Computed values

Sc2RhGa (P4/mmm)
functional: r²SCAN
bulk modulus B: 110 GPa

monoclinic Y<sub>2</sub>MoO<sub>6</sub>
functional: r2SCAN+U+rVV10
bulk modulus B: 132 GPa

Hf<sub>2</sub>VAl<sub>3</sub> (P6<sub>3</sub>/mmc, #194)
functional: r²SCAN
bulk modulus B: 128 GPa

Mg<sub>2</sub>CdBi<sub>2</sub> (P3m1, #156)
functional: r2SCAN+rVV10
bulk modulus B: 43 GPa

In<sub>3</sub>Se<sub>2</sub> (R-3m, #166)
functional: r²SCAN
bulk modulus B: 24 GPa

ordered Ga<sub>0.5</sub>Al<sub>0.5</sub>As<sub>0.5</sub>P<sub>0.5</sub> (R3m, #160)
functional: r²SCAN
bulk modulus B: 81 GPa

Ga<sub>2</sub>Al<sub>2</sub>Sb<sub>2</sub>O<sub>9</sub> (Pbam, #55)
functional: r2SCAN+U
bulk modulus B: 113 GPa

LiMnVO<sub>4</sub> (Cmcm, #63)
functional: r2SCAN+U
bulk modulus B: 100 GPa

ordered CdSn<sub>0.5</sub>Ge<sub>0.5</sub>P<sub>2</sub> (I-4, #82)
functional: r2SCAN+rVV10
bulk modulus B: 72 GPa

monoclinic RbMo3Cl7 (C2/c)
functional: r2SCAN+U+rVV10
bulk modulus B: 13 GPa

Ca4MgSn3 (I4/mcm)
functional: r²SCAN
bulk modulus B: 40 GPa

Ag<sub>2</sub>CdGeTe<sub>3</sub>S (Cm, #8)
functional: r2SCAN+rVV10
bulk modulus B: 46 GPa

Mg<sub>2</sub>TaN<sub>3</sub> (Cmc2<sub>1</sub>, #36)
functional: r2SCAN+rVV10
bulk modulus B: 131 GPa

NiAs-type titanium monosulfide
functional: r2SCAN+rVV10
bulk modulus B: 150 GPa

beta-Pd<sub>2</sub>As
functional: r²SCAN
bulk modulus B: 153 GPa

CaLaMnSbO<sub>6</sub> (Pc, #7)
functional: r²SCAN
bulk modulus B: 149 GPa

Pt2Cu (Pnma)
functional: r²SCAN
bulk modulus B: 234 GPa

Ti<sub>5</sub>NbC<sub>3</sub> (C2/m, #12)
functional: r²SCAN
bulk modulus B: 147 GPa

cryolite (sodium hexafluoroaluminate)
functional: r²SCAN
bulk modulus B: 58 GPa

spinel manganese thiochromite (Fd-3m, #227)
functional: r²SCAN
bulk modulus B: 88 GPa

VRh<sub>2</sub> (Pnma, #62)
functional: r²SCAN
bulk modulus B: 254 GPa

Zr<sub>3</sub>Ni<sub>3</sub>Sb<sub>4</sub> (I-43d, #220)
functional: r²SCAN
bulk modulus B: 128 GPa

Tb6Ni2Hg (Immm)
functional: r²SCAN
bulk modulus B: 61 GPa

silicon ditelluride (C2/c, #15)
functional: r2SCAN+rVV10
bulk modulus B: 21 GPa

Sc<sub>2</sub>PtGe (Amm2, #38)
functional: r²SCAN
bulk modulus B: 115 GPa

Sr3Bi2Nb3O14 (P-1)
functional: r²SCAN
bulk modulus B: 62 GPa

In<sub>6</sub>TeO<sub>12</sub> (R-3, #148)
functional: r²SCAN
bulk modulus B: 171 GPa

CaLa<sub>2</sub>Se<sub>4</sub> (Fd-3m, #227)
functional: r2SCAN+rVV10
bulk modulus B: 47 GPa

La<sub>5</sub>Si<sub>3</sub>N<sub>9</sub> (Cmce, #64)
functional: r²SCAN
bulk modulus B: 144 GPa

LaRhGa<sub>4</sub> (Pmma, #51)
functional: r2SCAN+rVV10
bulk modulus B: 97 GPa

Y<sub>2</sub>Cr<sub>2</sub>O<sub>7</sub> (I4<sub>1</sub>/a, #88)
functional: r2SCAN+U
bulk modulus B: 209 GPa

Sc<sub>2</sub>In<sub>4</sub>O<sub>9</sub> (P-3c1, #165)
functional: r²SCAN
bulk modulus B: 181 GPa